First-principles data

* Sr$_{3}$GaN$_{3}$(0001) slab (space group P6$_{3}$/m), 13.4 Å thick film: DFT-PBEsol ⟨d$_{NN}$⟩ 2.183 Å, slab thickness d between the centres of the outermost atoms 10.89 Å, minimum distance between any two atoms 1.905 Å
* ilmenite-type MgSnO3 (space group R-3), (0001) surface, 18.6 Å film: DFT-PBE (remark: doubtful: it includes the strain energy of another functional's geometry) surface energy 0.98 J/m²
* ZrSiGeO$_{6}$ (space group P2): DFT-PBE D$_{calc}$ 2.840 g/cm³, ⟨d$_{NN}$⟩ 1.717 Å, cell length a 5.378 Å, cell parameter along the b axis 6.178 Å, lattice constant c 5.696 Å, lattice parameter β (conventional cell) 117.2 deg
* Pb$_{3}$SiGe$_{4}$ (space group P-43m): DFT-r2SCAN E$_{f}$ 0.22 eV atom⁻¹
* ordered Ge$_{1.5}$Si$_{1.5}$N$_{4}$ (space group R-3m), neutral vacant N site (next to 3 Ge and 1 Si), 28-atom supercell, elemental reference states: DFT-r2SCAN formation enthalpy 4.24 eV
* ThCr2Si2-type BaRh$_{2}$As$_{2}$(101) slab (space group I4/mmm), 7.7 Å thick film: r2SCAN+rVV10 DOS within ~0.2 eV of E$_{F}$ 0.247 states/eV per atom
* vulcanite (CuTe) (space group Pmmn), free-standing 2D crystal, thickness of 2 layers: PBE+D3(BJ) energy of cleavage 0.58 J/m²
* CuAu-type NaBi, neutral vacant Na site, Bi-rich case, periodic cell with 32 atoms: DFT (LDA) (remark: doubtful: it includes the strain energy of another functional's geometry) formation enthalpy 0.61 eV
* Sr$_{2}$FeNiO$_{6}$ (space group P4/mmm): DFT-PBE (remark: doubtful) DOS within ~0.4 eV of E$_{F}$ 0.502 states/eV per atom, spin polarization near the Fermi level -40.74 %
* TlGaSeTe (space group P-3m1): PBE+D3 (remark: doubtful: it includes the strain energy of another functional's geometry) E$_{f}$ -0.24 eV atom⁻¹
* GaSe (space group P-6m2), free-standing 2D crystal, number of layers: 1: PBE+D3(BJ) electron affinity (EA) 3.80 eV [lab value: GaSe (phase not stated): electron affinity 3.35 eV]
* ordered Sn$_{0.4}$Ge$_{0.6}$Se$_{0.4}$Te$_{0.4}$S$_{0.2}$ (space group Cm): SevenNet-l3i5 (machine-learned potential) mean atomic volume 27.5 Å³ per atom
* CaC$_{2}$-I(110) slab, 8.1 Å thick film: SevenNet-l3i5 (machine-learned potential) surface energy 0.34 J/m²
* K$_{2}$O (space group P-3): DFT-PBE calculated energy gap 1.76 eV
* Al2PAs (space group P-4m2), neutral As vacancy (site 2 of 2), 24-atom cell: HSE06+D3(BJ) calculated energy gap between occupied and unoccupied states 0.000 eV
* In4Sb3As (space group P-43m), neutral As-on-Sb antisite, 32-atom cell: DFT-PBE mean radial displacement of the defect's first coordination shell (positive outward) -0.138 Å, maximum host-atom displacement Δr$_{max}$ 0.138 Å